* tungsten disulphide, S PKA, 2H, 3-fold W-coordinated PKA, 150 atoms, T = 0 K, r2SCAN+rVV10 lattice constants, PKA direction [0.8 -1 0.2 -0.14] at 60° to a bond, impact parameter 1.4 Å on the S atom 2.8 Å ahead: r2SCAN molecular dynamics (remark: not checked against measurements) threshold displacement energy (for any lasting damage) 13.7 eV, threshold displacement energy (for a Frenkel pair, not necessarily of the struck atom) 13.7 eV